Formula  Symmetry  Case  Theory  Remark  Result
ScNiP  Pnma  -  DFT (PBE)  -  electronic DOS in a window of about ±0.4 eV centered on the Fermi energy 0.277 states/eV per atom
NiCoSi₄  No. 74  -  r2SCAN meta-GGA  -  electronic DOS in a window of about ±0.4 eV centered on the Fermi energy 0.166 states/eV per atom; energy relative to the R3̄m ordering -1.843 meV/atom
Cr₂FeO₄  No. 227  +2% biaxial strain in the (001) plane, other dimensions held  DFT (PBEsol)  doubtful  electronic DOS in a window of about ±0.4 eV centered on the Fermi energy 0.451 states/eV per atom; spin polarization ratio near the Fermi energy 91.75 %
Cu₁₁Ag₃Co₂  No. 156  -  vdW-DF  -  electronic DOS in a window of about ±0.4 eV centered on the Fermi energy 0.464 states/eV per atom; spin polarization ratio near the Fermi energy -36.66 %; largest local magnetic moment (spin contribution) 1.589 μB
TiHfSi₄  No. 13  -  BLYP  -  electronic DOS in a window of about ±0.4 eV centered on the Fermi energy 0.343 states/eV per atom
MoW₃S₄Te₄  No. 6  +3% uniaxial strain along [010], other dimensions held  r²SCAN+D3(BJ)  -  electronic DOS in a window of about ±0.4 eV centered on the Fermi energy 0.267 states/eV per atom; E(ε) − E(0) 8.908 meV/atom; σ_uniaxial (tensile > 0) 4.162 GPa
HfCo₆SiGe₅  No. 183  -  DFT (PBE)  -  electronic DOS in a window of about ±0.4 eV centered on the Fermi energy 0.649 states/eV per atom
Al₂RuLa₃O₉  No. 123  -  DFT-LDA  -  electronic DOS in a window of about ±0.4 eV centered on the Fermi energy 0.186 states/eV per atom
RuW2NbO8  Cmmm  +4.5% uniaxial strain along [001], other dimensions held  DFT (PBE)  doubtful  electronic DOS in a window of about ±0.4 eV centered on the Fermi energy 0.347 states/eV per atom
WSn4S10  P-3m1  -  DFT (PBE)  -  electronic DOS in a window of about ±0.4 eV centered on the Fermi energy 0.179 states/eV per atom
Si₂GeSb₄  No. 11  -  SCAN  -  electronic DOS in a window of about ±0.4 eV centered on the Fermi energy 0.333 states/eV per atom
BiAuInAg₉  No. 156  -  PW91  doubtful  electronic DOS in a window of about ±0.4 eV centered on the Fermi energy 0.269 states/eV per atom
VAuO₂  No. 166  no spin  DFT-LDA  -  electronic DOS in a window of about ±0.4 eV centered on the Fermi energy 0.669 states/eV per atom
CaFe4Sb12  Im-3  -  DFT (PBEsol)  -  electronic DOS in a window of about ±0.4 eV centered on the Fermi energy 0.531 states/eV per atom; spin polarization ratio near the Fermi energy -54.28 %; largest local magnetic moment (spin contribution) 0.528 μB
SnSi₂  No. 156  -  PBEsol+SOC  -  electronic DOS in a window of about ±0.4 eV centered on the Fermi energy 0.098 states/eV per atom
thiospinel Ni₂CoS₄  -  +2.4% biaxial strain in the (001) plane, other dimensions held  DFT (PBE)  -  electronic DOS in a window of about ±0.4 eV centered on the Fermi energy 0.566 states/eV per atom
CdFe₅O₈  No. 216  -  DFT (PBE)  -  electronic DOS in a window of about ±0.4 eV centered on the Fermi energy 0.540 states/eV per atom; spin polarization ratio near the Fermi energy -40.04 %; largest local magnetic moment (spin contribution) 3.828 μB
Ni₂Co₅Fe₇  No. 10  -  DFT (PBEsol)  -  electronic DOS in a window of about ±0.4 eV centered on the Fermi energy 0.892 states/eV per atom; spin polarization ratio near the Fermi energy -63.74 %; largest local magnetic moment (spin contribution) 2.682 μB
Ni₄SiGe₃  No. 31  +3% uniaxial strain along [001], other dimensions held  WC  -  electronic DOS in a window of about ±0.4 eV centered on the Fermi energy 0.347 states/eV per atom
VTa₂C₃  No. 12  C2/m order  r2SCAN meta-GGA  -  electronic DOS in a window of about ±0.4 eV centered on the Fermi energy 0.406 states/eV per atom; energy relative to the Immm ordering -1.411 meV/atom
MoZrSi₄  No. 3  -  DFT-LDA  -  electronic DOS in a window of about ±0.4 eV centered on the Fermi energy 0.292 states/eV per atom
Os₂TiHfAs₂  No. 38  +1% biaxial strain in the (100) plane, other dimensions held  DFT-LDA  doubtful: the average over energy may be far from the value at the Fermi level itself, and can even change the other way  electronic DOS in a window of about ±0.4 eV centered on the Fermi energy 0.596 states/eV per atom
PdCoSi₄  No. 166  -  DFT (PBEsol)  doubtful: the average over energy may be far from the value at the Fermi level itself, and can even change the other way  electronic DOS in a window of about ±0.4 eV centered on the Fermi energy 0.232 states/eV per atom
NiFe₃B₂  No. 63  +2% biaxial strain in the (001) plane  DFT-LDA  -  electronic DOS in a window of about ±0.4 eV centered on the Fermi energy 0.707 states/eV per atom; spin polarization ratio near the Fermi energy -23.40 %; largest local magnetic moment (spin contribution) 2.274 μB
Mo₄W₄Nb₃Ta  No. 8  -1.5% uniaxial strain along [100]  r2SCAN meta-GGA  doubtful: the k-mesh, or the interpolation on it, may be too coarse  electronic DOS in a window of about ±0.4 eV centered on the Fermi energy 0.525 states/eV per atom
CSi₅  No. 164  -  SCAN  -  electronic DOS in a window of about ±0.4 eV centered on the Fermi energy 0.110 states/eV per atom
Ti3Nb3Al2C4  P-3m1  -  r2SCAN meta-GGA  -  electronic DOS in a window of about ±0.4 eV centered on the Fermi energy 0.309 states/eV per atom
Hf₅W₃Si₆Ge₂  No. 25  -  LAK  -  electronic DOS in a window of about ±0.4 eV centered on the Fermi energy 0.391 states/eV per atom
Re2SSe2Te  P-3m1  -  PBE+D3(BJ)  -  electronic DOS in a window of about ±0.4 eV centered on the Fermi energy 0.718 states/eV per atom; spin polarization ratio near the Fermi energy 9.35 %; largest local magnetic moment (spin contribution) 0.370 μB
AlTa₄Te₄Se₄  No. 216  -  DFT (PBE)  doubtful  electronic DOS in a window of about ±0.4 eV centered on the Fermi energy 0.422 states/eV per atom
Sn₃HfTe₈  No. 166  -  DFT (PBE)  -  electronic DOS in a window of about ±0.4 eV centered on the Fermi energy 0.644 states/eV per atom
Bi₁₀SnCu₄  No. 160  -  DFT (PBE)  doubtful: the cell's symmetry or starting geometry may have kept it from a lower structure  electronic DOS in a window of about ±0.4 eV centered on the Fermi energy 0.293 states/eV per atom